FeNiH (P4/mmm) | r²SCAN | net spin moment: 1.15 μ_B/atom
TlAtF<sub>6</sub> (Cmme) | r²SCAN | atomic volume: 17.3 Å³/atom
RbNaHgCl<sub>4</sub> (P2<sub>1</sub>) | HSE06 | calculated band-gap energy: 3.79 eV
KFeAs2 (P21/m) | r²SCAN | ρ<sub>calc</sub>: 4.18 g/cc | cohesive energy (E<sub>coh</sub>): 3.18 eV atom⁻¹ | density of states at the Fermi energy: 0.19 per eV per atom